First-principles data

* cubic perovskite TiPbO3, starting from the Pm-3m structure: DFT (PBEsol) crystallographic density Dx 8.373 g/cm³, average nearest-neighbor distance ⟨dNN⟩ 2.121 angstrom, a-axis length 3.917 angstrom, min. NN distance for Pb 2.770 angstrom [experiment: a = 3.97 Å (cubic); TiPbO3 (P4mm): density 7.9 g/cm³ (single crystal)]
* AlLaO3 (Imma): DFT (PBEsol) crystallographic density Dx 6.559 g/cm³, average nearest-neighbor distance ⟨dNN⟩ 2.012 angstrom, a-axis length 5.345 angstrom, lattice parameter b 7.548 angstrom, lattice constant c 5.369 angstrom, min. NN distance for Al 1.902 angstrom [experiment: AlLaO3 (rhombohedral perovskite, R-3c): density 6.51 g/cm³]
* Zr2RuN3 (P-3m1): DFT (PBE) crystallographic density Dx 8.042 g/cm³, average nearest-neighbor distance ⟨dNN⟩ 2.219 angstrom, a-axis length 3.290 angstrom, lattice constant c 7.173 angstrom, avg. NN distance at the Ru site (6 neighbors) 2.153 angstrom
* In4HgMgS8 (F-43m), under biaxial strain of +3% in the (110) plane: r2SCAN meta-GGA crystallographic density Dx 4.689 g/cm³, average nearest-neighbor distance ⟨dNN⟩ 2.580 angstrom, distance from magnesium to the closest atom in its first coordination shell 2.506 angstrom, first-shell Mg bond distance (max.) 2.563 angstrom, εzz (z normal to the (110) plane) -2.376 %
* LiInTe2 (Fd-3m): DFT (PBEsol) crystallographic density Dx 5.980 g/cm³, average nearest-neighbor distance ⟨dNN⟩ 2.967 angstrom, a-axis length 11.88 angstrom [experiment: LiInTe2 (tetragonal, I-42d): density 4.87 g/cm³]
* Zr2HfBa3O9 (Cmmm): DFT (PBE) crystallographic density Dx 6.732 g/cm³, average nearest-neighbor distance ⟨dNN⟩ 2.281 angstrom, a-axis length 5.974 angstrom, lattice parameter b 17.92 angstrom, lattice constant c 4.224 angstrom, avg. NN distance at the Zr site (6 neighbors) 2.117 angstrom
* Tl4C2Ge (R3m): rev-vdW-DF2 crystallographic density Dx 9.403 g/cm³, average nearest-neighbor distance ⟨dNN⟩ 2.531 angstrom, a-axis length 3.706 angstrom, lattice constant c 40.71 angstrom, average first-shell bond length around the Tl site 2.472 angstrom
* TaZnLaSrO6 (F-43m): DFT (PBE) crystallographic density Dx 7.179 g/cm³, average nearest-neighbor distance ⟨dNN⟩ 2.161 angstrom, a-axis length 8.074 angstrom, avg. NN distance at the Ta site (6 neighbors) 1.978 angstrom
* rock-salt TiN (Fm-3m), +1.5% uniaxial strain along [001]: DFT (PBEsol) crystallographic density Dx 5.470 g/cm³, average nearest-neighbor distance ⟨dNN⟩ 2.098 angstrom, distance from titanium to the closest atom in its first coordination shell 2.098 angstrom, first-shell Ti bond distance (max.) 2.135 angstrom, mean transverse strain ε_trans -0.267 % [experiment: unstrained TiN (Fm-3m): density 5.43 g/cm³ (theoretical density)]
* Pb2SeTe (R-3m): DFT (PBE) crystallographic density Dx 7.905 g/cm³, average nearest-neighbor distance ⟨dNN⟩ 3.162 angstrom, a-axis length 4.517 angstrom, lattice constant c 22.15 angstrom, avg. NN distance at the Pb site (6 neighbors) 3.196 angstrom
* Sn2NP (R-3m): DFT (PBE) crystallographic density Dx 6.547 g/cm³, average nearest-neighbor distance ⟨dNN⟩ 2.570 angstrom, a-axis length 3.708 angstrom, lattice constant c 18.05 angstrom, avg. NN distance at the Sn site (3 neighbors) 2.519 angstrom
* Nb7Ti (P2/m): r2SCAN meta-GGA crystallographic density Dx 8.123 g/cm³, average nearest-neighbor distance ⟨dNN⟩ 2.803 angstrom, a-axis length 2.803 angstrom, lattice parameter b 9.387 angstrom, lattice constant c 5.509 angstrom, cell angle beta (conventional cell) 100.0 deg
* ZrHfO4 (Pban): DFT (PBEsol) crystallographic density Dx 8.440 g/cm³, average nearest-neighbor distance ⟨dNN⟩ 2.049 angstrom
* Y3Sc4GaN8 (Pmmm): DFT (PBEsol) crystallographic density Dx 5.336 g/cm³, average nearest-neighbor distance ⟨dNN⟩ 2.260 angstrom, a-axis length 3.264 angstrom, lattice parameter b 6.493 angstrom, lattice constant c 9.226 angstrom, avg. NN distance at the Ga site (6 neighbors) 2.230 angstrom
* PdTi (R-3m): r2SCAN meta-GGA crystallographic density Dx 8.159 g/cm³, average nearest-neighbor distance ⟨dNN⟩ 2.743 angstrom, a-axis length 2.883 angstrom, lattice constant c 13.08 angstrom, min. NN distance for Pd 2.743 angstrom
* Cr2NiSe4 (Fd-3m), -0.75% [001] uniaxial strain: DFT (PBE) (remark: doubtful) crystallographic density Dx 5.827 g/cm³, average nearest-neighbor distance ⟨dNN⟩ 2.382 angstrom, distance from nickel to the closest atom in its first coordination shell 2.329 angstrom, first-shell Ni bond distance (max.) 2.329 angstrom, mean transverse strain ε_trans 0.289 %